CdBeTe$_{2}$ (I$\bar{4}$2d) was studied in r2SCAN, where its max. principal κ$_{L}$ (300 K, BTE, r2SCAN) equals 6.77 W m⁻¹ K⁻¹. Within r2SCAN, Zr3MoN6 (Cmc21) is found to have a max. principal κ$_{L}$ (300 K, BTE, r2SCAN) of 7.84 W m⁻¹ K⁻¹. MgCdSe$_{2}$ (Pna2$_{1}$) (temperature: 300) was studied in r2SCAN, where its max. principal κ$_{L}$ (300 K, BTE, r2SCAN) equals 5.23 W m⁻¹ K⁻¹, its isotopically pure average lattice thermal conductivity at room temperature (r2SCAN, BTE) equals 4.91 W m⁻¹ K⁻¹, its r2SCAN BTE 4ph share of heat-carrying phonon scattering at room temperature equals 17.0 %, its phonon mean free path at 50% cumulative lattice thermal conductivity at room temperature (BTE, r2SCAN) equals 120.7 nm, its lattice contribution to the thermal conductivity along a at room temperature (Boltzmann transport, r2SCAN functional) equals 4.49 W m⁻¹ K⁻¹ and its BTE-calculated b-direction phonon thermal conductivity κ$_{ph}$ at room temperature in r2SCAN equals 4.68 W m⁻¹ K⁻¹. Within r2SCAN, dibarium silicide (Pnma) is found to have a max. principal κ$_{L}$ (300 K, BTE, r2SCAN) of 1.09 W m⁻¹ K⁻¹. Within r2SCAN, AgMg$_{2}$GaSe$_{4}$ (Pmn2$_{1}$) (temperature: 300) is found to have a max. principal κ$_{L}$ (300 K, BTE, r2SCAN) of 2.13 W m⁻¹ K⁻¹, an isotopically pure average lattice thermal conductivity at room temperature (r2SCAN, BTE) of 2.01 W m⁻¹ K⁻¹, a r2SCAN BTE 4ph share of heat-carrying phonon scattering at room temperature of 20.9 %, a phonon mean free path at 50% cumulative lattice thermal conductivity at room temperature (BTE, r2SCAN) of 93.5 nm, a lattice contribution to the thermal conductivity along a at room temperature (Boltzmann transport, r2SCAN functional) of 2.01 W m⁻¹ K⁻¹ and a BTE-calculated b-direction phonon thermal conductivity κ$_{ph}$ at room temperature in r2SCAN of 1.81 W m⁻¹ K⁻¹. Within r2SCAN, orthorhombic MgSiN2 (Pna21) is found to have a max. principal κ$_{L}$ (300 K, BTE, r2SCAN) of 60.83 W m⁻¹ K⁻¹. Sr4SeS3 (C2/m) was studied in r²SCAN+rVV10, where its max. principal κ$_{L}$ (300 K, BTE, r2SCAN) equals 8.11 W m⁻¹ K⁻¹. Within r²SCAN+rVV10, GaAlSb$_{2}$ (R3m) is found to have a max. principal κ$_{L}$ (300 K, BTE, r2SCAN) of 41.18 W m⁻¹ K⁻¹.